We ran DFT-r2SCAN on Pd₅MnSb (#123) and found that its magnetization M is 0.65 μ_B/atom.
We ran DFT-r2SCAN on Ba2AgO3 (Cmcm) and found that its atomic volume is 18.2 A^3/atom.
We ran DFT-r2SCAN on the (211) surface of Cd3ZnS4 (P-43m) and found that its γ_surf is 0.67 J/m^2.
When Pd5AuTe (P4/mmm) is calculated with DFT-r2SCAN, the shear modulus is 39 GPa and the modulus of elasticity is 107 GPa.
We ran DFT-HSE06 on MgB₂C₂ (#72) (non-spin-polarized) and found that its heat of formation is -0.04 eV/atom.
When a MgAg₂SiS₄(110) slab (#121) (slab: large) is calculated with the study of adsorption in HSE06+D4 (starting from r2SCAN's structures), the HSE06+D4 adsorption energy of hydrogen is 1.04 eV.
We ran the study of a defect (r2SCAN+rVV10, against HSE06's band edges) on Clᵢ in Ga₂InAg₃Se₆ (#82) and found that its energy of formation of the defect with the Fermi energy at the gap centre, in the growth limit that favours it is 2.01 eV and its interstitial formation energy at mid-gap (elemental reference) is 0.64 eV.
We ran DFT-r2SCAN on TiGdSbO₆ (#149) and found that its shear modulus is 70 GPa and its modulus of elasticity is 184 GPa.
We ran DFT-r2SCAN on Ni₃W (#139) and found that its bulk modulus is 274 GPa.
When Zn₂HgMg₂Se₅ (#8) is calculated with r2SCAN+rVV10, the atomic volume is 25.0 A^3/atom.
When TaZr₂C₂ (#156) is calculated with DFT-r2SCAN (remark: the magnetic order is undecided), the largest local moment is 0.12 μB, the saturation magnetic polarisation Js is 0.10 T and the absolute DOS spin polarization at EF is 54 %.
We ran DFT-r2SCAN on a Hg₄CuAg₈Ge₃O₁₆(001) slab (#1) (remark: perhaps lowered by a distortion) and found that its γ_surf is 0.43 J/m^2.
When Ba2ThS4 (I-42d) is calculated with DFT-r2SCAN, the magnetization M is 0.00 μ_B/atom.
When SnFeMn₆N₂ (#123) is calculated with DFT-r2SCAN, the heat of formation is -0.29 eV/atom.
When HfSc₄N₄ (#87) is calculated with DFT (LDA), the heat of formation is -2.05 eV/atom.
When PbLi₂GeS₄ (#121) is calculated with DFT-r2SCAN, the heat of formation is -0.95 eV/atom.
When Rb2BaTa2O7 (I4/mmm) is calculated with DFT-r2SCAN, the bulk modulus is 97 GPa.
When In3AsSe3 (Cm) is calculated with r2SCAN+rVV10, the heat of formation is -0.57 eV/atom.
We ran DFT-r2SCAN on a ZnAg₂SiO₄(100) slab (#7) (remark: may be polar) and found that its γ_surf is 0.83 J/m^2.
When Bi₁₆TiMg₇Ca₁₆ (#1) is calculated with r2SCAN+rVV10 (remark: the magnetic order is undecided), the largest local moment is 1.47 μB, the saturation magnetic polarisation Js is 0.02 T and the magnetic energy difference ΔE = E_other − EFM (lowest-energy other order) is 0.0 meV per magnetic atom.
When TaHfSi (#139) is calculated with r2SCAN+rVV10, the calculated band gap is 0.00 eV.
We ran DFT-r2SCAN on GaCoMn (#156) and found that its density is 8.25 g/cm^3, its energy relative to competing phases is 67 meV/atom, its cohesive energy (E_coh) is 3.79 eV/atom and its density of states at the Fermi level is 0.48 per eV per atom.
When Zr₃GeO₈ (#215) is calculated with DFT-r2SCAN, the bulk modulus is 237 GPa.
We ran r2SCAN+U on interstitial Cu in Ba2FeUO6 (Fm-3m) and found that its binding energy Eb of one inserted Cu atom is -3.31 eV, its relaxation volume of one Cu interstitial is 18.7 Å³ and its change in total magnetization of the cell upon insertion of one Cu atom is -1 μB.
When CdMgSeS (#29) is calculated with DFT-HSE06, the calculated minimum vertical gap between the valence and conduction bands is 2.79 eV.
When Hf₈Y₁₆ON₂₃ (#71) (non-spin-polarized) is calculated with DFT-r2SCAN, the heat of formation is -2.00 eV/atom.
When TlSe-type In₀.₅Ga₀.₅Te is calculated with r2SCAN+rVV10, the heat of formation is -0.35 eV/atom.
When ordered Sn₀.₁₂₅Ge₀.₈₇₅Te (#160) is calculated with the study of doping limits (r2SCAN+rVV10, against HSE06's band edges), the n-type Fermi-level limit below EC is 0.689 eV and the p-type doping limit relative to the valence band maximum is -0.62 eV.
When 1T-HfS2 (P-3m1) is calculated with a fit to the RPA's screening (on r2SCAN's bands), the reciprocal screening length is 1.30 Å⁻¹.
We ran DFT-HSE06 on InCuGeS₄ (#82) and found that its calculated band gap is 1.95 eV.
We ran DFT-r2SCAN on In₂PdLa (#63) and found that its heat of formation is -0.77 eV/atom.
When CuGdO₃ (#167) is calculated with DFT-HSE06, the calculated minimum vertical gap between the valence and conduction bands is 2.38 eV, the density is 8.24 g/cm^3 and the energy relative to competing phases is 126 meV/atom.